adsorbed cyclic CH2CH2CH2CHCH on the IrAl(110) surface exposing both Al and Ir by optB88-vdW//rev-vdW-DF2 (remark: the same calculation in rev-vdW-DF2 missed its lab check on binding energies) → Gibbs free energy change on adsorption (harmonic) at 200 °C and 10 Pa 0.04 eV, Gibbs free energy change on adsorption (harmonic) at 300 °C and 10 Pa 0.32 eV, Gibbs free energy change on adsorption (harmonic) at 400 °C and 10 Pa 0.60 eV
CH3F on the Ni/Si-terminated NiSi(010) surface (b < a < c setting) by rev-vdW-DF2 (remark: this method missed its lab check on binding energies) → Gibbs free energy change on adsorption (harmonic) at 200 °C and 10 Pa 0.77 eV, Gibbs free energy change on adsorption (harmonic) at 300 °C and 10 Pa 0.96 eV, Gibbs free energy change on adsorption (harmonic) at 400 °C and 10 Pa 1.15 eV
BHF2 on the (111) surface of molybdenum by optB88-vdW//rev-vdW-DF2 (remark: the same calculation in rev-vdW-DF2 missed its lab check on binding energies) → Gibbs free energy change on adsorption (harmonic) at 200 °C and 10 Pa 0.02 eV, Gibbs free energy change on adsorption (harmonic) at 300 °C and 10 Pa 0.27 eV, Gibbs free energy change on adsorption (harmonic) at 400 °C and 10 Pa 0.52 eV
CH2CHCCH adsorbate on a Mo/Si-terminated (110) slab of tetragonal MoSi2 by rev-vdW-DF2 (remark: this method missed its lab check on binding energies) → Gibbs free energy change on adsorption (harmonic) at 200 °C and 10 Pa -1.86 eV, Gibbs free energy change on adsorption (harmonic) at 300 °C and 10 Pa -1.54 eV, Gibbs free energy change on adsorption (harmonic) at 400 °C and 10 Pa -1.22 eV
c-CH2CH2CH2CH2CH2/Ir(111) by r2SCAN+rVV10//rev-vdW-DF2 (remark: the same calculation in rev-vdW-DF2 missed its lab check on binding energies) → Gibbs free energy change on adsorption (harmonic) at 200 °C and 10 Pa 0.34 eV, Gibbs free energy change on adsorption (harmonic) at 300 °C and 10 Pa 0.59 eV, Gibbs free energy change on adsorption (harmonic) at 400 °C and 10 Pa 0.83 eV
Al(CH3CH(CH3)O)(N(CH3)2)2 adsorbed on Al-terminated Al3Ti(110) by rev-vdW-DF2 (remark: this method missed its lab check on binding energies) → Gibbs free energy change on adsorption (harmonic) at 200 °C and 10 Pa -1.27 eV, Gibbs free energy change on adsorption (harmonic) at 300 °C and 10 Pa -0.91 eV, Gibbs free energy change on adsorption (harmonic) at 400 °C and 10 Pa -0.56 eV
NHNH adsorbed on N/Ti-terminated TiN(100) by optB88-vdW//rev-vdW-DF2 (remark: the same calculation in rev-vdW-DF2 missed its lab check on binding energies) → Gibbs free energy change on adsorption (harmonic) at 200 °C and 10 Pa -0.84 eV, Gibbs free energy change on adsorption (harmonic) at 300 °C and 10 Pa -0.58 eV, Gibbs free energy change on adsorption (harmonic) at 400 °C and 10 Pa -0.33 eV
SiI3CH2CHCH2 adsorbed on the (111) facet of CoSi2 with Si as the terminating layer by r2SCAN+rVV10//rev-vdW-DF2 (remark: the same calculation in rev-vdW-DF2 missed its lab check on binding energies) → Gibbs free energy change on adsorption (harmonic) at 200 °C and 10 Pa 0.34 eV, Gibbs free energy change on adsorption (harmonic) at 300 °C and 10 Pa 0.66 eV, Gibbs free energy change on adsorption (harmonic) at 400 °C and 10 Pa 0.99 eV